Simulation summary

crystal, space group, case, functional, result
NiB4, R-3m, -1.6% biaxial strain in the (0001) plane, PBEsol+DMFT, highest long-lived on-site d-electron moment in the paramagnetic (PM) phase 0.031 Bohr magnetons; maximum instantaneous local moment of a d shell 1.048 Bohr magnetons; quasiparticle mass renormalization 1.062
Ni₅Zn, Cmmm, -1.5% uniaxial strain along [100], GGA-PBEsol, mean atomic volume 10.7 A^3/atom